Calculated properties

r2SCAN gives Si-doped Σ7 (321)[1̄11] symmetric tilt grain boundary in fcc Ir (on an Ir site at a distance of 2.5 Å from the grain boundary plane, 1 solute atom per 0.83 nm² of boundary) (remark: this method missed its lab check) an energy change on moving the solute from a substitutional site in bulk Ir to the segregation site of -0.18 eV.